gas-phase reaction MoOCl4 + Si(OH)(OSiH3)3 → Mo(OSi(OSiH3)3)(OH)Cl4, second reactant: a molecular model of a lone silanol; surface modeled: silica
functional: ωB97X-D3(BJ) (ωB97X-V for some structures)
ΔS‡ (298 K, 1 bar, singlet path, vs. separated reactants): -204.0 J/(mol K)
ZPE correction to the singlet barrier height measured from the isolated reactants: -6.1 kJ/mol

skutterudite Ru4LaP12, r2SCAN lattice parameters and atomic positions
functional: HSE06 + Boltzmann transport with a constant mean free path
remark: the same calculation in r2SCAN missed its lab check
ordinary RH at 295 K (low-field limit, negative if electron-like): -1.49 ×10⁻¹⁰ m³/C

Ce-doped monoclinic ZrO2 (P21/c) with 3.12% of cation sites substituted, fully relaxed, single Zr31CeO64 SQS
functional: r²SCAN+rVV10
effective coordination number of Ce: 6.7
average first-shell bond length of Ce: 2.250 Å
effective coordination number of Zr: 6.7
average first-shell bond length of Zr: 2.144 Å
effective coordination number of O: 3.4
average first-shell bond length of O: 2.147 Å

bare (100) face of TiN, MoCl5 adsorbed on a full inhibitor layer of butyltrihydroxysilane (bound by Si(nBu)(OH)3 → SiC4H11O3* + ½ H2; 5.6 per nm²), supercell area 1.78 nm², p_gas = 10 Pa
functional: transition-state theory on rev-vdW-DF2//r²SCAN+rVV10
remark: not checked against measurements; its electronic state is in doubt; the adsorbed precursor is ionized, so this holds only at about one per cell; with estimated vibrations
log10 θeq of the intact molecule at 400 °C, neglecting reactions: -8.3

tetragonal P4mm PbTiO3(001) slab between two Rh-terminated RhAl(001) contacts held at the same potential, 17 cation planes thick, ending in PbO, CsCl-type RhAl strained to fit the film, abrupt single-domain model, at the interface that the polarization points away from
functional: r²SCAN+rVV10
remark: not checked against measurements; the electrode is strained by up to 7.8%
interfacial O–Rh contact density (O in the film, Rh in the electrode): 6.6 per nm²
minimum d(O–Rh) across the interface (film O, electrode Rh): 1.95 Å
mean contact distance d(O_film–Rh_electrode): 1.95 Å
interfacial Pb–Rh contact density (Pb in the film, Rh in the electrode): 6.6 per nm²
minimum d(Pb–Rh) across the interface (film Pb, electrode Rh): 2.67 Å
mean contact distance d(Pb_film–Rh_electrode): 2.67 Å

CoSi in P213, slip by [110] on (001), between atomic planes 1.28 Å apart
functional: r2SCAN meta-GGA
remark: not checked against measurements; this method probably overstates the magnetism
theoretical shear strength from the maximum slope of the γ-surface slip path, with relaxation only perpendicular to the slip plane: 28.15 GPa

SiCl4 adsorbate on a clean GaSb(110) substrate, molecular adsorbate, areal density 0.63 nm⁻²
functional: rev-vdW-DF2//r²SCAN+rVV10
remark: the same calculation in r2SCAN+rVV10 missed its lab check
ΔE_ads (negative means binding): -0.36 eV

α-cristobalite SiO2(101) with 4.9 single silanols per nm², C atom (in C6H17HfN2O2; bonded to 3 H and C; one of 2 alike) of the adsorbed product of the step O-Hf(NEtMe)3* + H2O2 → O-Hf(NEtMe)2(OOH)* + HNEtMe (earlier: Hf(NEtMe)4 binds at O-H and loses NEtMe as HNEtMe), coverage 0.61 per nm²
functional: r²SCAN ΔSCF on r²SCAN+rVV10 geometries
remark: not checked against measurements; the product may have lower forms
C 1s BE shift referenced to C attached to 3 H and one C in TEMAHf vapor: -0.37 eV
initial-state part of the C 1s shift (relative to C bonded to 3 H and C in gaseous Hf(NEtMe)4): 0.21 eV
final-state (screening) part of the C 1s shift (relative to C bonded to 3 H and C in gaseous Hf(NEtMe)4): -0.58 eV

o-HfO2 in Pca2_1, no. 29, Ta atom occupying a Hf lattice site, total magnetic moment 2 μB for q = -1 and 1 μB for q = -2
functional: HISS + one-dimensional multiphonon theory with HSE06 coupling
remark: one charge is never the lowest (negative U); from an extrapolated curve; such values missed their lab check badly, and real capture can be far faster
direct non-radiative multiphonon capture cross-section for electrons at 300 K, defect initially in charge state -1: 5.7e-21 cm²

zinc-blende InAs, Li at an interstitial site, defect charge +1, concentration 1e20 cm⁻³, carrier-phonon scattering not included
functional: HSE06 (partly with r²SCAN force constants) + T-matrix and Boltzmann transport
remark: the same calculation in r2SCAN missed its lab check on dopants that give free carriers; the defect's scattering is probably a little low
lattice thermal conductivity reduction at 300 K: 17 %
thermal resistivity increment ΔW (300 K): 7.5 m K/kW

ZrCl4(ads) on clean Ta(110), molecular adsorbate, areal density 0.81 nm⁻²
functional: rev-vdW-DF2
remark: partly dissociated, with a bond stretched by over 18%
shortest bond length between an Zr atom of the adsorbate and an Ta atom of the surface: 2.43 Å

H_i near the SiO2/4H-SiC interface on the polar c-plane faces, 1.0 Å into the 4H-SiC from interface 1, the Si face, (0001), of 4H-SiC against SiO2, bonded to 1 C + 1 Si at charge +1, bonded to 3 Si at charge -1
functional: r2SCAN meta-GGA
remark: one site in one model; shallow levels aren't counted; its depth differs with its charge
favoured charge state with the Fermi energy at the 4H-SiC VBM: 1 e
thermodynamically stable charge state with the Fermi level at the 4H-SiC CBM: -1 e